Within DFT (LDA), Ni5Cu3In4 (P3m1) is found to have an average DOS within approximately ±0.4 eV of the Fermi level of 0.571 states/eV per atom.
Ag8CuIn3 (P3m1) was studied in r2SCAN+SOC, where its average DOS within approximately ±0.4 eV of the Fermi level equals 0.286 states/eV per atom.
YZrTiNi9 (R3m) was studied in DFT (LDA), where its average DOS within approximately ±0.4 eV of the Fermi level equals 1.093 states/eV per atom.
La8Pd2Se2S3O (C2/m) (at 1.5 GPa) was studied in optB88-vdW, where its average DOS within approximately ±0.4 eV of the Fermi level equals 0.628 states/eV per atom.
Cu9Hg2Ge (P4/mmm) (on the lattice of Cu9Zn2Ge) was studied in DFT-PBEsol, where its average DOS within approximately ±0.4 eV of the Fermi level equals 0.250 states/eV per atom.
Ca3CoNb2O9 (P-3m1) was studied in PBEsol+SOC, where its average DOS within approximately ±0.4 eV of the Fermi level equals 0.235 states/eV per atom, its largest on-site spin moment equals 2.574 μ_B and its maximum on-site orbital magnetic moment (absolute value) equals 0.169 μ_B.
Within r2SCAN-L, TaW4MoN6 (P3m1) is found to have an average DOS within approximately ±0.4 eV of the Fermi level of 0.681 states/eV per atom.
Within DFT-r2SCAN, MgCdB4 (Pmma) is found to have an average DOS within approximately ±0.4 eV of the Fermi level of 0.215 states/eV per atom and an energy relative to the ordered Pmmm structure of 6.091 meV per atom.